DFT (PBEsol) run on ZnAlPS [R3m] finished: static k value = 9.9
r2SCAN+SOC run on Pt2Cu [Cmcm, No. 63] finished: formation enthalpy = -0.11 eV atom⁻¹
DFT (PBEsol) run on LaNiSi2 [R-3m, No. 166] finished: average DOS within approximately ±0.2 eV of the Fermi level = 0.403 states/eV per atom, average Fermi velocity = 5.281 10⁵ m/s
HSE06 hybrid DFT run on MnPt7Ge2 (1 0 0) [I4/mmm, No. 139], slab thickness = 3.9 Å (remark: doubtful: it includes the strain energy of another functional's geometry) finished: surface energy per unit area = 1.70 J m-2
DD-r2SCANH run on chalcopyrite ZnSiP2, point defect Cl(P), substituted fraction x = 1/16 finished: computed gap between the highest occupied and lowest unoccupied levels = 0.968 eV
mTASK run on PbS2 (0 0 1) [Pnnm, No. 58], slab thickness = 10.9 Å finished: ionization potential = 4.07 eV
N12-SX run on RhAs3 [Im-3] finished: computed largest gap near EF = 0.306 eV, computed gap between the highest occupied and lowest unoccupied levels = 0.306 eV
r2SCAN meta-GGA run on SrCu2Si2 [I4/mmm] finished: average DOS within approximately ±0.2 eV of the Fermi level = 0.307 states/eV per atom
HSE06 hybrid DFT run on Cu2InAlS2Se2 [C2], As substituting for Se, 1 in 10 finished: computed largest gap near EF = 0.858 eV, computed gap between the highest occupied and lowest unoccupied levels = 0.582 eV, net spin magnetic moment per cell = 1 μB, maximum site-projected spin moment = 0.237 μB
TM run on Ti2WMoSe8 [Imm2, No. 44] finished: average DOS within approximately ±0.4 eV of the Fermi level = 0.285 states/eV per atom
DFT (PBEsol) run on NbMnCoGa [F-43m, No. 216] finished: bulk modulus K = 226 GPa
r2SCAN meta-GGA run on CaLa5 [P4/mmm, No. 123], point defect Hf(Ca), substituted fraction x = 1/4 finished: lattice parameter a = 3.806 Å, c lattice constant = 15.21 Å, average distance from the dopant site to its 12 nearest neighbors = 3.584 Å, relative change in volume per atom = -3.659 %
r2SCAN meta-GGA run on In2Ga2PSb3 [Cm, No. 8], neutral point defect P(Sb) (site 6 of 6), 48-atom supercell, referenced to the pure elements finished: ΔEf = -0.02 eV
r2SCAN meta-GGA run on CsVMo2O8 [P-3, No. 147], point defect W(Mo), substituted fraction x = 1/6 finished: net spin magnetic moment per cell = 6 μB, maximum site-projected spin moment = 1.519 μB
r2SCAN+rVV10 run on Al3P2As [Cmc21, No. 36], point defect Sn(Al) (site 2 of 3), substituted fraction x = 1/36 finished: substitutional energy = 2.32 eV
r2SCAN+rVV10 run on CoAgAl [I4mm], (110) surface, 8.2 Å film finished: vacuum work function = 4.76 eV